LaMnRuP₂ [F222, #22]
functional: DFT-PBEsol
E_f: -1.05 eV/atom

Rb2CaHgF6 [Fm-3m]
functional: HSE12
volume: 18.5 Å^3/atom